According to ωB97X-D3(BJ), gaseous Hf(MeCp)Me(OMe) (name: methoxo(methyl)(methylcyclopentadienyl)hafnium) has a Hirshfeld spin population on the methyl ligand of 0.02 and a Hirshfeld spin population on the methoxo ligand of 0.01.

At the ωB97M-V//ωB97X-D3(BJ) level, dissociative electron capture by gaseous SiF₂Br₂ to give SiF₂Br⁻ and atomic bromine (remark: not checked against measurements) shows a thermochemical threshold energy at 0 K of 1.20 eV.

According to r²SCAN ΔSCF on r²SCAN+rVV10 geometries, a C atom (bonded to 3 H and Si; one of 3 alike) of intact adsorbed trimethyl(pyrrolidino)silane on hydroxylated monoclinic HfO2(-111), with 2.3 terminal OH and 2.3 bridging OH per nm² (coverage 0.76 per nm²) (remark: its lab check passed, but had no case like this) has a core-level C 1s binding energy (from the vacuum level of the adsorbate-free surface, calibrated to one measured line) of 289.24 eV.

At the binary-encounter-Bethe (BEB) theory on Hartree-Fock orbitals with an ωB97M-V threshold level, gaseous ZrOF (name: fluorooxozirconium) (remark: not checked against measurements; Hartree-Fock's electronic state may differ from DFT's) shows a total electron-impact ionization cross section at 8 eV of 0.190 Å², a total electron-impact ionization cross section at 10 eV of 0.654 Å², a total electron-impact ionization cross section at 12 eV of 1.03 Å², a total electron-impact ionization cross section at 15 eV of 1.72 Å², a total electron-impact ionization cross section at 20 eV of 3.00 Å² and a total electron-impact ionization cross section at 30 eV of 4.76 Å².